Calculated properties

amorphous In-Ga-O with In:Ga = 3:1, In atom (bonded to 6 O; 3.17 Å from the defect) at interstitial H (charge +1; as a hydroxyl; nearest metals Ga at 2.4 Å, In at 2.6 Å, In at 2.7 Å, In at 2.9 Å and In at 3.1 Å) / DFT-r2SCAN (remark: not checked against measurements; a learned potential made the glass; without the cell's charged background, about 0.2 eV higher per unit of positive charge; with the core hole its sign may differ) / initial-state In 1s binding-energy shift (relative to its element's mean in the defect-free film) -0.22 eV / initial-state In 1s binding-energy shift (relative to the same atom without the defect) 0.13 eV